Calculated properties

C28H28Cl6Fe2N4O2S2 (P-1) by r2SCAN+rVV10 => electrons per atom (filled shells, C 2p) 2.7, band centre from the valence band top (filled shells, C 2p) -5.59 eV, electrons per atom (filled shells, O 2p) 4.6, band centre from the valence band top (filled shells, O 2p) -4.34 eV, electrons per atom (filled shells, S 3p) 4.4, band centre from the valence band top (filled shells, S 3p) -1.78 eV
monoclinic TlCuScCl<sub>6</sub> (C2) by r2SCAN+rVV10 => volume 27 Å³/atom
tetragonal KGe<sub>2</sub>Cl<sub>5</sub> (I4/mcm) by r2SCAN+rVV10 => electron density of states mass 1.2 m_e, effective density of conduction states at 300 K 3.2e+19 per cm³, distance to the next conduction band 0.44 eV, hole mass 2.9 m_e, hole density of states mass 5.7 m_e, effective density of valence states at 300 K 3.4e+20 per cm³
monoclinic NiS<sub>6</sub>F<sub>2</sub> (C2/m) by r2SCAN+rVV10 => distance to the next valence band 0.26 eV
monoclinic Ca<sub>2</sub>YIrO<sub>6</sub> (P2<sub>1</sub>/c) by r2SCAN => plasma frequency 1.27 eV, rms Fermi velocity 1.66 ×10⁵ m/s, resistivity times mean free path 54.5 ×10⁻¹⁶ Ω m², lowest plasma frequency 1.08 eV, highest plasma frequency 1.40 eV, resistivity times mean free path along best axis 45.6 ×10⁻¹⁶ Ω m²
BaCoUS3 (Cmcm) by r2SCAN => site moments (Co) -1.65 μB, site moments (U) 2.23 μB
hexagonal Mn<sub>4</sub>ZnInC<sub>2</sub> (P-6m2) by r2SCAN => log moment slope with log volume 0.68, hydrostatic bulk modulus 139 GPa
rhombohedral Ba<sub>2</sub>Sn<sub>7</sub> (R-3m) by r2SCAN => electrons per atom (filled shells, Ba 5p) 6.0, band centre from the Fermi level (filled shells, Ba 5p) -14.50 eV, electrons per atom (filled shells, Sn 5s) 1.7, band centre from the Fermi level (filled shells, Sn 5s) -6.74 eV, electrons per atom (filled shells, Sn 5p) 2.7, band centre from the Fermi level (filled shells, Sn 5p) -2.94 eV